Calculated properties

- K6Pd3Br4Cl8 (Amm2, no. 38): r2SCAN+rVV10 formation energy from the elements -1.55 eV per atom
- CdZn3O4 (P21, no. 4): r2SCAN meta-GGA formation energy from the elements -1.51 eV per atom
- Rh2Ge3Te3 (R-3, no. 148): r2SCAN+rVV10 formation energy from the elements -0.43 eV per atom
- In5As2PSe3 (Pmm2, no. 25): HSEsol formation energy from the elements -0.46 eV per atom
- LiBiSI2 (P3m1, no. 156): r2SCAN+D4 formation energy from the elements -0.80 eV per atom
- Ba3ScRuAsO4 (P4/nmm, no. 129): r2SCAN+rVV10 formation energy from the elements -2.66 eV per atom
- Li3V4B10F2 (R-3m): r2SCAN meta-GGA formation energy from the elements -1.18 eV per atom
- CuMn2Te6 (Pbca, no. 61): r2SCAN meta-GGA formation energy from the elements -0.27 eV per atom
- Co4Si3P (R3): r2SCAN meta-GGA formation energy from the elements -0.38 eV per atom
- Ta4Mo3Os (Pmmm, no. 47): r2SCAN meta-GGA formation energy from the elements -0.32 eV per atom
- Sr8ZnIn14GeSe16S16 (Pm, no. 6): HSEsol formation energy from the elements -1.16 eV per atom
- Mn2Fe3Al4 (P-3m1, no. 164): r2SCAN meta-GGA formation energy from the elements -0.23 eV per atom